{"compound": "GeSe", "system": "sheet, +1.5% biaxial strain in its plane", "method": "DFT (PBE)", "VBM depth below vacuum [eV]": 4.7}